DFT results

K2NaBP2 [#12], neutral K vacancy (8-fold site), cell size N_atoms = 36
functional: B3LYP
remark: doubtful: the k-mesh, or the interpolation on it, may be too coarse
theoretical width of the largest electronic gap close to E_F: 2.125 eV
M_tot per cell: 1 Bohr magnetons
highest spin moment of any atom: 0.086 Bohr magnetons

Ti6C2N [#136]
functional: r2SCAN meta-GGA
average DOS within approximately ±0.4 eV of the Fermi level: 0.555 states/eV per atom

La5Sn3Br [#193], neutral La vacancy (7-fold site), 36-atom cell, μ_i = μ_i(pure element)
functional: MACE-MPA-0 (machine-learned potential)
defect formation energy: 1.97 eV

Hf2Zr2MoC5 [#160]
functional: r2SCAN+SOC
average DOS within approximately ±0.4 eV of the Fermi level: 0.216 states/eV per atom

BaMn2Ge2 [I4/mmm], (100) surface, 4.0 Å film
functional: PBEsol+SOC
average DOS within approximately ±0.2 eV of the Fermi level: 0.587 states/eV per atom
highest spin moment of any atom: 3.122 Bohr magnetons
maximum absolute local orbital moment: 0.018 Bohr magnetons

Nb5Fe4Si4 [I4/m], neutral Fe-on-Nb antisite (12-fold site), 26-atom cell, from the pure elements
functional: HSE06 hybrid DFT
remark: doubtful: it includes the strain energy of another functional's geometry
defect formation energy: -7.84 eV

BaZnGa (010) surface [#62], 7.3 Å thick layer
functional: vdW-DF2
average DOS within approximately ±0.2 eV of the Fermi level: 0.829 states/eV per atom

Ba2LaCu3O7 [P4mm], Br substituting for O (site 3 of 4), 1 in 28
functional: r2SCAN meta-GGA
remark: doubtful
substitutional energy: 2.90 eV

HfZrSe3Te [C2/m], neutral Se vacancy (next to 2 Hf and 1 Zr), 36-atom cell, from the pure elements
functional: DFT (PBEsol)
remark: doubtful: it includes the strain energy of another functional's geometry
defect formation energy: 2.82 eV

RbAuI4O12 [#1], neutral O vacancy (site 3 of 6), 36-atom cell, μ_i = μ_i(pure element)
functional: r2SCAN meta-GGA
defect formation energy: 1.58 eV

Hf2ZrNi (110) surface [#123], 11.2 Å thick layer
functional: r2SCAN+rVV10
electron work function: 3.92 eV

Hf2Sb [#139]
functional: r2SCAN meta-GGA
theoretical bandgap: 0.00 eV